Computed values

LAK on r2SCAN geometries gives a Ga atom (bonded to 4 O; 2.48 Å from the defect) at an O vacancy (charge +2; the missing O was bonded to 1 In, 1 Ga and 1 Zn; nearest metals Zn at 2.0 Å, In at 2.3 Å, Ga at 2.5 Å, Zn at 3.1 Å and In at 3.3 Å) in a-InGaZnO4 obtained at a quenching rate of 270 K ps⁻¹ (remark: such values missed their lab check; a learned potential made the glass) a ⁷¹Ga C_Q of -22.0 MHz.

r2SCAN gives Sc/Nb co-doped tetragonal HfO2 (P42/nmc) with 3.12% Sc and 3.12% Nb on the cation sites (unstressed, disorder represented by a single Hf30ScNbO64 quasirandom cell) (remark: not checked against measurements; the tetragonal cell has distorted in this method) a shortest edge length of the pseudo-cubic unit cell of 5.062 Å, a bpc (apc ≤ bpc ≤ cpc) of 5.085 Å and a longest pseudocubic lattice parameter of 5.228 Å.

HSE06 ΔSCF on r2SCAN+rVV10 geometries predicts that a C atom (in C2H3O2; bonded to 2 O and C) of reacted acetic acid (split into C2H3O2 (on Ga) and H (on O)) on bare β-Ga2O3(010) (coverage 0.73 per nm²) (remark: its lab check passed, but had no case like this; the surface is metastable, as it has a lower form; other products may be lower; less sure, as electrons probably drifted into a level that the hole pulls down) has a C 1s BE (vs. E_vac of the adsorbate-free surface, one-point calibration to experiment) of 295.50 eV.

r2SCAN+rVV10 predicts that an interstitial Fe atom (Fe_i) in hexagonal BN has a Bader charge on Fe for defect charge state q = +1 of 0.91 e and a Bader charge on Fe for defect charge state q = 0 of 0.55 e.

HSE06-D3//r2SCAN+rVV10 predicts that TiCl4 adsorbed on germanium (100)-(2×1) with one SH and one H on every dimer, the SH groups lined up on the same side of the row (non-dissociative adsorption, θ = 0.78 nm⁻²) (remark: not checked against measurements) has an adsorption energy, negative when adsorption is favourable of -0.71 eV.

r2SCAN+rVV10 predicts that the reaction Al-N + H2O → Al-OH + H-N of one molecule with one Al-N bond in Al3O3N in the amorphous state (one 1.87 Å bond chosen for a low-energy saddle point, first shell 2 O + 2 N around the attacked Al and 4 Al around the leaving N, whose remaining bonds make angles of 82°, 110° and 156° with that bond) (remark: a learned potential made the glass; other bonds change too) has a zero-point energy correction to the pre-reaction complex energy (relative to the free gas and the empty glass) of 0.13 eV and a zero-point contribution to the energy of reaction (referenced to the isolated molecule and pristine glass) of 0.14 eV.

HSE06 on r2SCAN geometries predicts that crystalline InGaZnO4 (R3m) at a substitutional Hf doping level of 1.4×10²¹/cm³ (In-site fraction 11.1%) (crystal with separate Ga and Zn layers, neutral dopants in a periodic supercell, undoped r2SCAN lattice parameters, Cs site symmetry, without SOC) (remark: not checked against measurements; another form is close in energy, and other methods may prefer it) has a VBM shift upon doping, with host-core alignment of 0.005 eV, a valence-band-edge spectral weight after doping of 99 %, a Hf contribution to the valence band maximum of 0.1 %, an EC(doped) − EC(undoped) with the host cores aligned of -0.084 eV, an unfolded spectral weight of the conduction band minimum of 99 % and a projection of the CBM state onto Hf of 1.2 %.

ωB97M-V/SMD//B3LYP-D4 gives the intermediate in the aqueous cleavage of the Ge-O bond of GeH2(GeH3)-OH (a cluster model of germanium) by HF2⁻ (3 further explicit waters, etchant at 1 mol/L, associative path; at this point: adduct) a WBI(Ge–O_leaving) of 0.21, an IAO charge on the central Ge atom of 0.73 e, a net atomic charge of the leaving O from IAO population analysis of -0.77 e and a Wiberg bond index (WBI) for the new Ge-F bond of 0.47.